First-principles data

carbon at the coincidence-lattice interface of copper (111) with the titanium-terminated (111) face of TiN, most stable site, solute coverage 1 atom per 0.66 nm², 4:3 coincidence cell, 30° rotation, TiN strained -2.4% and -2.4%; r2SCAN (remark: an idealized interface, with no sites tried inside the TiN); distance from the C solute to the nearest Cu atom: 1.94 Å; distance from the C solute to the nearest Ti atom: 2.09 Å; net Bader charge of the C solute: -1.49 e; site volume of the C solute from Voronoi tessellation: 8.3 Å^3
Pt(111) (clean surface), reaction Ru(tmm)(CO)3 → Ru(tmm)(CO)2* + CO* (Ru(tmm)(CO)3 = tricarbonyl(trimethylenemethane)ruthenium) at a full inhibitor layer of (dimethylamino)trimethylsilane (bound by SiMe3(NMe2) → SiC5H14N* + ½ H2; 1.8 per nm²), supercell area of 1.67 nm²; r2SCAN+rVV10 (remark: not checked against measurements; the inhibitors move aside, over an unknown barrier); adsorbed-product state energy with respect to the isolated reactants: -2.09 eV
surface decomposition of WBr4* to WBr3* + Br* on the Si termination of tetragonal-phase WSi2(112); harmonic transition-state theory on optB88-vdW//rev-vdW-DF2 (remark: the same calculation in rev-vdW-DF2 missed its lab check on barriers; the saddle has no imaginary mode on a rigid slab; the saddle is mainly another motion than the bond's breaking; further bonds break past the saddle); log10(k_rev/s⁻¹) at 300 °C, per site at unit coverages: -5.1
alpha-germanium(II) telluride in R3m, Mo(Ge); r2SCAN+rVV10 with HSE06 band edges (remark: a further charge may be stable; this method missed its lab check); max. stable charge state q: 1 e; lowest value of q among the stable charge states: 0.00 e
4H-carborundum, Te–vacancy pair moving on the Si sublattice, path: the lowest for long-range travel within one plane, charge +1; HSE06 (remark: a rival form or path lies close; the supercell may bias an open shell's anisotropy; not checked against measurements); lowest principal component of the activation elastic dipole tensor, transition state minus the orientation average of the ground state (positive if the crystal expands): 7.1 eV; intermediate principal value of the saddle-point elastic dipole tensor relative to the orientation-averaged ground state (positive = expansive): 15.1 eV; highest principal value of the activation elastic dipole tensor (saddle point minus orientation-averaged ground state, positive for expansion): 30.4 eV
clean AlN(000-1)-(2×2) with Al adatoms, reaction SiH4(g) → SiH3* + H* (dissociative adsorption; SiH3 goes to the Al adatom and H to the N rest atom) at an adatom and the nearest rest atom (bare Al and bare N), surface supercell of 1.00 nm²; rev-vdW-DF2//r2SCAN+rVV10 (remark: r2SCAN+rVV10 missed its lab check on barriers; a lower path may exist); surface reaction barrier from the adsorbed reactant, E_act: 0.13 eV; ETS relative to separated reactants: -0.42 eV; reverse activation barrier Ea(rev): 2.04 eV
alpha-quartz silicon(IV) oxide, Cu(Si), charge 0, spin 3/2, about C2 symmetry, nucleus: O with 1 Si at 1.63 Å and 1 Cu at 1.79 Å, 1.79 Å from the atom with the most spin, mean of 2 alike; HSE06; isotropic hyperfine parameter a for ¹⁷O: -17.7 MHz; b(¹⁷O) in A∥ = a + 2b: -16.5 MHz; ¹⁷O nuclear quadrupole coupling e²Qq/h: -7.19 MHz; asymmetry parameter η: 0.60; spin-up minus spin-down electron count in the atom's Voronoi cell: 0.424 electrons; Ns↑ − Ns↓ in the atom's PAW sphere: 0.009 electrons
bare Mo(110), C atom (bonded to O and Mo, and to 3 Mo of the surface; C-O 1.36 Å, C-Mo 2.51 Å, C-surface Mo 2.02 to 2.28 Å; one of 2 alike) of intact adsorbed Mo(CO)6, coverage 0.89 per nm²; RPBE ΔSCF on r2SCAN+rVV10 geometries (remark: not checked against measurements; partly dissociated, with a bond stretched by over 18%); chemical shift ΔEb of the C 1s photoelectron line after adding the work function of the surface without adsorbates, taking C attached to O and Mo in gas-phase Mo hexacarbonyl as zero: -4.30 eV
wurtzite-phase Zn0.67Mg0.33O in which selenium occupies 2.08% of the anion positions, single-domain, fully relaxed Zn32Mg16O47Se supercell, one special quasi-random structure; LDA (remark: not checked against measurements); stiffness coefficient C11: 209 GPa; stiffness coefficient C12: 125 GPa; stiffness coefficient C13: 111 GPa; stiffness coefficient C33: 200 GPa; stiffness coefficient C44: 42 GPa
tetragonal (P42/nmc) HfO2 with Al on 6.25% of the cation sites and compensating vacancies on 1.56% of the O sites, clamped to the polar phase's (001) plane at -3% biaxial strain, in its own lowest orientation, one quasi-random Hf30Al2O63 cell; r2SCAN (remark: not checked against measurements; the tetragonal cell is distorted, and is tetragonal only on average); shortest pseudocubic lattice parameter: 4.860 Å; intermediate pseudocubic lattice parameter: 5.086 Å; longest pseudocubic axis: 5.252 Å
hydroxylated monoclinic HfO2(-111), with 2.3 terminal OH and 2.3 bridging OH per nm², O atom (bonded to C and Hf, and to Hf of the surface) of intact adsorbed Hf(MeCp)2Me(OMe), coverage 0.76 per nm²; r2SCAN+rVV10; internuclear distance of the oxygen-carbon bond: 1.42 Å; internuclear distance of the oxygen-hafnium bond: 2.21 Å; O–Hf bond length to the surface: 2.14 Å; height relative to the topmost heavy atom of the surface before adsorption: 0.6 Å
isolated neutral B–Zr atom pair, μ < 0 if Zr is δ−, lowest-energy electronic solution found; scalar-relativistic r2SCAN; μ at 0.4 Å separation: 0.89 D; μ at 0.45 Å separation: 1.12 D; μ at 0.5 Å separation: 1.42 D; μ at 0.6 Å separation: 2.11 D; μ at 0.7 Å separation: 2.85 D; μ at 0.8 Å separation: 3.51 D
shorted parallel-plate capacitor made of (0001)-oriented WZ Al0.75Sc0.25N and (111)-oriented, silicon-terminated CoSi2 electrodes, 8 cation planes thick, ordered alloy with zigzag chains of the rarer cation, fluorite-type CoSi2 strained to fit the film, abrupt single-domain model, at the interface that the polarization points away from; r2SCAN+rVV10 (remark: not checked against measurements; an electrode reconstructed); Sc(film)–Co(electrode) contacts per unit interface area: 2.8 per nm²; shortest Sc(film)–Co(electrode) distance: 2.98 Å; avg. contact length, film Sc to electrode Co: 2.98 Å
gas-phase dissociation ZrCl3(OiPr) → ZrCl3 + OiPr; PBE0-D3(BJ)//ωB97X-D3(BJ) (remark: not checked against measurements); bond dissociation energy at 0 K: 4.95 eV
tetragonal Cu4La3O2P4 in I4/mmm, structure optimized with r2SCAN; HSE06 + Boltzmann transport with a constant mean free path (remark: the same calculation in r2SCAN missed its lab check; a component's sign depends on the scattering that is assumed; may not be converged; so anisotropic that a polycrystal's value can lie far from the mean); normal Hall coefficient at 295 K (low field along a, negative for n-type conduction): 15.8 ×10⁻¹⁰ m³/C; low-field ordinary RH (295 K, H ∥ c): 2.59 ×10⁻¹⁰ m³/C; ordinary Hall effect (OHE) coefficient averaged over orientations at 295 K (weak field, negative for electrons): 11.4 ×10⁻¹⁰ m³/C
amorphous Si2N2O surface with 1.7 NH2/nm², 3.4 OH/nm² and 3.4 NH/nm², etch step (*O)SiF3 + HF(g) → *OH + SiF4(g) (HF breaking the last Si-O back bond; once the site has reacted with 2 HF; the site also has a dative bond to *NH2), at the Si that starts bonded to F at 1.64, F at 1.64, F at 1.67, N at 1.75 and O at 1.77 Å, whose 1.77 Å bond breaks, 1.18 nm² cell; RPBE//r2SCAN+rVV10 (remark: r2SCAN+rVV10 missed its lab check on barriers; a higher saddle may lie on the way; its edge-sharing tetrahedra may be unusually reactive; one patch of a glass that a learned potential made; one site of one small amorphous model; other bonds change too; the reference surface relaxed to a lower form; the saddle covers only a later part of the step; the saddle covers only part of the step; the surface is metastable, as it has a lower form); backward activation energy Ea,b (adsorbed products as reference): 2.80 eV